Computed values

Q: What does optB86b-vdW give for NaAs4O6I [P6/mmm]?
A: The volume is 18.0 Å³ per atom.

Q: What does r2SCAN give for a (10-12)-oriented surface of hexagonal Hf4CS [P63/mmc]?
A: The surface energy per unit area is 2.12 J/m^2.

Task: estimate the r²SCAN+rVV10 result for a (010)-oriented surface of orthorhombic LaMg2Pd [Cmcm].
Answer: surface energy per unit area 1.09 J/m^2

Task: estimate the r2SCAN result for cubic Sc2TcCo [Fm-3m].
Answer: volume 16.4 Å³ per atom

Q: What does r2SCAN give for a (001)-oriented surface of tetragonal HfGeS [P4/nmm]?
A: The surface energy per unit area is 0.51 J/m^2.

Q: What does r2SCAN give for orthorhombic potassium calcium bromide [Cmcm]?
A: The ρ is 3.28 g/cc, the decomposition energy ΔEd (compound minus competing phases) is -11 meV per atom and the E_coh per atom is 3.59 eV/atom.

Task: estimate the HSE06+D3 result for orthorhombic zirconium nitride fluoride [Pmmn].
Answer: calculated VBM–CBM gap 3.19 eV

Q: What does r2SCAN give for the (101) surface of LaIrSi3 [I4mm]?
A: The surface energy per unit area is 1.44 J/m^2.

Q: What does RPBE with the computational hydrogen electrode give for −1.3% strained Pd/Rh(111)?
A: The ORR overpotential η_ORR is 0.569 V.

Q: What does r2SCAN give for Fe5AlSi4 [Cmmm]?
A: The magnetic moment per atom is 0.00 Bohr magnetons per atom.

Task: estimate the r2SCAN result for hexagonal BaAgP [P63/mmc].
Answer: ρ 5.84 g/cc, decomposition energy ΔEd (compound minus competing phases) -64 meV per atom and E_coh per atom 3.65 eV/atom

Q: What does r2SCAN give for the (11-20) surface of Zr5Sn4 [P63/mcm]?
A: The E_vac − EF is 3.98 eV.